Simulation summary

DD-PBE0 on HSE06 geometries run on gallium arsenide, O_As-V_Ga pair, charge -1, spin 1/2, about Cs symmetry, nucleus: As with 3 Ga at 2.43 to 2.47 Å, with the most spin, mean of 2 alike finished: quadrupole coupling eQVzz/h of ⁷⁵As = 42.6 MHz, net spin on the atom (in its Voronoi cell) = 0.230 electrons